Task: estimate the SCAN+rVV10 result for the Ba5 Sb4 (001) surface (Cmce, orthorhombic) (d_slab = 18.0 Å).
Answer: calculated smallest direct gap 0.802 eV

Q: What does r2SCAN give for As4 Nb1 Ta1 (P2/m, monoclinic)?
A: The formation energy is -0.58 eV per atom.

Task: estimate the PBEsol result for As2 Hf6 Mn1 (P-62m, hexagonal).
Answer: magnetic moment 0.13 μB per atom

Q: What does PBEsol give for neutral interstitial silver (Ag_i) in Ag1 F6 K1 Zr1 (P312, trigonal) (27 atoms per supercell)?
A: The net spin moment of the cell is 0.999 μB and the largest spin moment on one atom is 0.096 μB.